Computed values

When a Ga atom (bonded to 3 O; to 4 O without the defect; 2.42 Å from the defect) at an O vacancy holding one H (charge +1; as H on metal; the missing O was bonded to 2 Ga and 1 Zn; nearest metals Ga at 1.9 Å, Zn at 1.9 Å, Ga at 2.4 Å, Ga at 3.7 Å and Zn at 3.9 Å) in amorphous In-Ga-Zn oxide (In:Ga:Zn = 1:3:2) is calculated with LAK on r²SCAN geometries (remark: such values missed their lab check; a learned potential made the glass), the gallium-71 quadrupolar coupling C_Q is 60.1 MHz.

We ran HSE06 on r²SCAN geometries on a Ga atom (bonded to 4 O; 2.68 Å from the defect) at interstitial H (charge -1; as a hydroxyl; nearest metals Ga at 2.4 Å, Zn at 2.4 Å, Ga at 2.7 Å, Ga at 2.8 Å and Ga at 2.8 Å) in amorphous gallium zinc oxide with an atomic Ga:Zn ratio of 1:1 (remark: such values missed their lab check; a learned potential made the glass; metals trap two of the electrons, and in HSE06 such forms are almost never as stable as charge +1; includes a lasting rearrangement of the glass) and found that its gallium-71 quadrupolar coupling C_Q is 7.5 MHz.

We ran LAK on r²SCAN geometries on a Ga atom (neighbours O at 1.89, 1.97, 1.99, 2.06 and 2.07 Å; H at 1.78 Å; nearest metal In at 3.10 Å; 1.78 Å from the defect) at interstitial H (charge -1; as H on metal; nearest metals Ga at 1.8 Å, In at 2.0 Å, In at 2.7 Å, In at 3.0 Å and Ga at 3.0 Å) in In-Ga-Zn oxide (amorphous, 2:2:1 metal atomic ratio) (remark: such values missed their lab check; a learned potential made the glass; usually not the lowest form at this charge) and found that its gallium-71 quadrupolar coupling C_Q is 14.9 MHz and its ηQ is 0.66.

We ran DFT-r2SCAN on a Ga atom (bonded to 5 O; 2.41 Å from the defect) at interstitial H (charge -1; as a hydroxyl; nearest metals Zn at 2.4 Å, Ga at 2.4 Å, Ga at 2.8 Å, Ga at 3.4 Å and Ga at 3.6 Å) in amorphous InGaZnO4 (cooled at 270 K/ps) (remark: such values missed their lab check; a learned potential made the glass; metals trap two of the electrons, and in HSE06 such forms are almost never as stable as charge +1; includes a lasting rearrangement of the glass) and found that its gallium-71 quadrupolar coupling C_Q is 19.6 MHz and its ηQ is 0.41.

We ran LAK on r²SCAN geometries on a Ga atom (with a share of the trapped electrons; neighbours O at 1.83, 1.87 and 1.91 Å; nearest metal Ga at 2.64 Å; 1.58 Å from the defect) at an O vacancy (charge 0; the missing O was bonded to 1 In and 2 Ga; nearest metals Ga at 1.6 Å, Ga at 1.6 Å, In at 2.1 Å, Zn at 3.2 Å and In at 3.2 Å) in In-Ga-Zn oxide (amorphous, 2:1:1 metal atomic ratio) (remark: such values missed their lab check; a learned potential made the glass) and found that its gallium-71 quadrupolar coupling C_Q is -10.9 MHz and its ηQ is 0.44.

When a Ga atom (bonded to 4 O; to 5 O without the defect; 3.82 Å from the defect) at an O vacancy (charge +2; the missing O was bonded to 3 Ga; nearest metals Ga at 2.4 Å, Ga at 2.4 Å, Ga at 3.0 Å, Ga at 3.2 Å and Ga at 3.5 Å) in Ga2O3 in the amorphous phase is calculated with LAK on r²SCAN geometries (remark: such values missed their lab check; a learned potential made the glass; includes a lasting rearrangement of the glass), the gallium-71 quadrupolar coupling C_Q is 18.4 MHz.

We ran DFT-r2SCAN on a Ga atom (bonded to 4 O; 3.83 Å from the defect) at an O vacancy holding one H (charge -1; as H on metal; the missing O was bonded to 2 Ga and 1 Zn; nearest metals Ga at 1.2 Å, Ga at 1.8 Å, Zn at 2.5 Å, Ga at 3.3 Å and Ga at 3.3 Å) in amorphous gallium zinc oxide with an atomic Ga:Zn ratio of 5:1 (remark: such values missed their lab check; a learned potential made the glass; metals trap two of the electrons, and in HSE06 such forms are almost never as stable as charge +1) and found that its gallium-71 quadrupolar coupling C_Q is 16.5 MHz and its ηQ is 0.69.

We ran DFT-r2SCAN on a Ga atom (bonded to 5 O; 3.99 Å from the defect) at an O vacancy (charge 0; the missing O was bonded to 3 Ga; nearest metals Ga at 1.4 Å, Ga at 1.5 Å, Ga at 2.3 Å, Ga at 2.7 Å and Ga at 3.4 Å) in amorphous In-Ga oxide (In:Ga = 1:5) (remark: such values missed their lab check; a learned potential made the glass; includes a lasting rearrangement of the glass) and found that its gallium-71 quadrupolar coupling C_Q is -20.0 MHz and its ηQ is 0.80.

When a Ga atom (bonded to 4 O; 3.29 Å from the defect) at interstitial H (charge -1; as a hydroxyl; nearest metals Ga at 2.5 Å, In at 2.8 Å, Zn at 2.8 Å, Zn at 3.2 Å and Ga at 3.3 Å) in In-Ga-Zn oxide (amorphous, 3:1:2 metal atomic ratio) is calculated with HSE06 on r²SCAN geometries (remark: such values missed their lab check; a learned potential made the glass; it may ionize in a larger cell; metals trap two of the electrons, and in HSE06 such forms are almost never as stable as charge +1), the gallium-71 quadrupolar coupling C_Q is -18.8 MHz.

When a Ga atom (bonded to 4 O; 3.25 Å from the defect) at interstitial H (charge +1; as a hydroxyl; nearest metals In at 2.5 Å, In at 2.6 Å, Zn at 2.8 Å, In at 3.1 Å and Ga at 3.3 Å) in amorphous In-Ga-Zn oxide (In:Ga:Zn = 10:1:1) is calculated with DFT-r2SCAN (remark: such values missed their lab check; a learned potential made the glass), the gallium-71 quadrupolar coupling C_Q is 15.0 MHz and the ηQ is 0.81.

When a Ga atom (bonded to 4 O at 1.81 to 1.89 Å) in amorphous In-Ga oxide (In:Ga = 1:1) (defect-free, quenched sample 3) is calculated with DFT-r2SCAN (remark: such values missed their lab check; a learned potential made the glass), the gallium-71 quadrupolar coupling C_Q is -21.3 MHz and the ηQ is 0.40.

When a Ga atom (bonded to 4 O; 3.62 Å from the defect) at an O vacancy holding one H (charge -1; as H on metal; the missing O was bonded to 2 Ga and 1 Zn; nearest metals Ga at 1.4 Å, Zn at 1.5 Å, Ga at 2.1 Å, Zn at 3.1 Å and Ga at 3.3 Å) in amorphous Ga-Zn oxide (Ga:Zn = 2:1) is calculated with HSE06 on r²SCAN geometries (remark: such values missed their lab check; a learned potential made the glass; metals trap two of the electrons, and in HSE06 such forms are almost never as stable as charge +1), the gallium-71 quadrupolar coupling C_Q is -16.6 MHz.

We ran DFT-r2SCAN on a Ga atom (bonded to 4 O; 3.60 Å from the defect) at an O vacancy holding one H (charge +1; as H on metal; the missing O was bonded to 3 Ga; nearest metals Ga at 1.8 Å, Ga at 2.0 Å, Ga at 2.1 Å, Ga at 2.8 Å and Ga at 3.4 Å) in In-Ga-Zn oxide (amorphous, 1:4:1 metal atomic ratio) (remark: such values missed their lab check; a learned potential made the glass) and found that its gallium-71 quadrupolar coupling C_Q is -17.0 MHz and its ηQ is 0.39.

When a Ga atom (bonded to 4 O; 3.15 Å from the defect) at an O vacancy holding one H (charge -1; as H on metal; the missing O was bonded to 1 In and 2 Zn; nearest metals Zn at 1.8 Å, In at 2.1 Å, Zn at 2.8 Å, Zn at 2.8 Å and Zn at 3.0 Å) in In-Ga-Zn oxide (amorphous, 1:3:6 metal atomic ratio) is calculated with DFT-r2SCAN (remark: such values missed their lab check; a learned potential made the glass; it may ionize in a larger cell; metals trap two of the electrons, and in HSE06 such forms are almost never as stable as charge +1), the gallium-71 quadrupolar coupling C_Q is -8.5 MHz and the ηQ is 0.39.

We ran r²SCAN with semicore states on a Ga atom (bonded to 4 O at 1.80 to 1.86 Å) in In-Ga-Zn oxide (amorphous, 1:1:2 metal atomic ratio) (no defects, quench #3) (remark: such values missed their lab check; a learned potential made the glass) and found that its gallium-71 quadrupolar coupling C_Q is 12.8 MHz.